Calculated properties

Formula  Space group  System  Theory  Remark  Result
cesium lithium hydride (CsLiH$_2$)  #53  -  DFT-r2SCAN  -  net spin moment 0.00 Bohr magnetons per atom
AlSb with Be impurities at 10^19.3 cm⁻³, grown at 900 °C under conditions corresponding to 1 on a scale from anion-poor (0) to anion-rich (1)  -  -  VASP (PBEsol with hybrid band edges)  in holes, at the solubility limit  log₁₀(doping limit/cm⁻³) 19.59
copper gallium sulfide (Cu$_6$Ga$_4$S$_9$)  #8  -  DFT-r2SCAN  -  formation energy -0.59 eV atom⁻¹
WOSe3  P2/c  -  DFT-HSE06  -  theoretical energy gap 0.39 eV
KNaSiO3  P21  -  DFT-r2SCAN  -  net spin moment 0.00 Bohr magnetons per atom
GaAs on Ga3InAs4 at −1% strain, cation first  -  -  DFT-PBEsol  -  magnitude of the barrier strain 0.867 %
zinc-doped GaAs with a dopant concentration of 10^17.6 cm⁻³, annealed at 500 °C after growth at 1000 °C, an anion share of 0.3 and a hydrogen partial pressure of 10^−2 bar  -  -  Ours   (r²SCAN)  -  log₁₀ of the free-hole density n$_h$ in cm⁻³ 17.56; thermal ionisation energy of the acceptor 0.0222 eV; chemical-potential supersaturation -1.38 eV
Rb2B9C2N7  Amm2  -  DFT-r2SCAN  -  volumetric mass density 2.25 g/cm3; ΔE vs. competing phases -72 meV atom⁻¹; cohesive energy per atom 6.36 eV atom⁻¹
epsilon-NiIn  #191  -  DFT-r2SCAN  -  cell volume per atom 17.0 Å³/atom
barium copper iron oxide (Ba$_2$CuFeO$_5$)  #26  -  r²SCAN+U  -  theoretical energy gap 0.00 eV
Ba$_4$NTe$_2$Cl  #99  -  DFT-HSE06  -  theoretical E$_g$ (direct) 1.68 eV
thorium aluminum carbide (ThAl$_4$C$_4$)  #87  -  r²SCAN+rVV10  -  volumetric mass density 5.75 g/cm3; ΔE vs. competing phases -32 meV atom⁻¹; cohesive energy per atom 6.14 eV atom⁻¹
Al-doped 4H-SiC (10^18.7 cm⁻³) grown at 1700 °C with an anion share of 1  -  -  VASP (PBEsol with hybrid band edges)  in holes, at the solubility limit  log₁₀(doping limit/cm⁻³) 17.19
thorium vanadium nitride (Th$_2$VN$_3$)  #71  -  DFT-r2SCAN  -  formation energy -1.69 eV atom⁻¹
K4TeI2  P-3m1  -  r²SCAN+rVV10  -  sliding energy barrier 9.07 meV Å⁻²; energy barrier for interlayer sliding at the more resistant gap if two exist 9.07 meV Å⁻²
Gd3Y2Pt2Pb  Fmm2  interstitial H  DFT-r2SCAN  -  binding energy of a single interstitial H atom 1.09 eV; V(host + one H atom) − V(host) 0.8 Å3; change in total magnetic moment of the cell on adding one H atom -0.30 Bohr magnetons